Calculated properties

Within r2SCAN+rVV10, B at the coincidence interface between Ru(0001) and bilayer graphene (most stable site, one solute atom per 0.82 nm², matched at 13:16 surface cells, rotated by 13.9°, graphene strained by -1% and -1%) (remark: an idealized interface, with no sites tried inside the graphene) is found to have a shortest B–Ru interatomic distance involving the solute of 2.16 angstrom, a Bader charge on the B solute atom of -0.21 e and a boron solute atomic volume from Voronoi analysis of 13.6 Å^3.